- Ru(0001), with a quarter layer of O in hcp hollows (2×2), Br atom (bonded to 3 Ru of the surface) of adsorbed atomic Br, coverage 0.99 per nm²: RPBE ΔSCF on r2SCAN+rVV10 geometries Fermi-referenced Br 3d5/2 XPS binding energy calibrated to a single measured peak 69.22 eV
- clean Cu(111) surface, Br atom (bonded to 3 Cu of the surface) of reacted HBr (split into Br (on Cu) and H (on Cu)), at a coverage of 1.14/nm²: RPBE ΔSCF on r2SCAN+rVV10 geometries (remark: other products may be lower) Fermi-referenced Br 3d5/2 XPS binding energy calibrated to a single measured peak 68.83 eV